Calculations on Cu on Hf's site in HfZrO4 (Pc) (polar orthorhombic phase, Hf and Zr in alternate (001) planes, charge -1, spin 1, about C1 symmetry, nucleus: Cu with 5 O at 1.93 to 2.09 Å, part of the defect and with the most spin) with PBEsol on HSE06 geometries (remark: transition-metal guests' couplings missed their lab check; much of the isotropic part may be the PAW potential's error; the orbital term is left out, and may be large) yield an isotropic hyperfine coupling constant a$_{iso}$ for ⁶³Cu of -165 MHz.
Calculations on Cu at an interstitial site in alpha-alumina (charge +3, spin 1, about S6 symmetry, nucleus: Cu with 6 O at 1.92 Å, part of the defect and with the most spin) with r²SCAN on HSE06 geometries (remark: transition-metal guests' couplings missed their lab check; much of the isotropic part may be the PAW potential's error; the orbital term is left out, and may be large) yield an isotropic hyperfine coupling constant a$_{iso}$ for ⁶³Cu of -250 MHz.
Calculations on a Cu atom occupying a Ti lattice site in anatase titanium dioxide (I4$_1$/amd) (charge -2, spin 1/2, about C2v symmetry, nucleus: Cu with 6 O at 1.95 to 2.32 Å, part of the defect and with the most spin) with DD-PBE0 on HSE06 geometries (remark: transition-metal guests' couplings missed their lab check; much of the isotropic part may be the PAW potential's error; the orbital term is left out, and may be large) yield an isotropic hyperfine coupling constant a$_{iso}$ for ⁶³Cu of -241 MHz.
With r²SCAN on HSE06 geometries, we obtain for B on Si's site next to interstitial Cu in α-quartz SiO2 (P3221) (charge +1, spin 1/2, about C1 symmetry, nucleus: Cu with 3 O at 1.84 to 2.00 Å and 1 B at 2.53 Å, part of the defect and with the most spin) (remark: transition-metal guests' couplings missed their lab check; much of the isotropic part may be the PAW potential's error; the orbital term is left out, and may be large) an isotropic hyperfine coupling constant a$_{iso}$ for ⁶³Cu of 39.5 MHz.
Calculations on a pair made of a Cu atom occupying a Zn lattice site and a Zn monovacancy in zinc oxide (charge -1, spin 1, about Cs symmetry, nucleus: Cu with 4 O at 1.82 to 1.93 Å, part of the defect and with the most spin) with DD-PBE0 on HSE06 geometries (remark: transition-metal guests' couplings missed their lab check; much of the isotropic part may be the PAW potential's error; the orbital term is left out, and may be large) yield an isotropic hyperfine coupling constant a$_{iso}$ for ⁶³Cu of -229 MHz.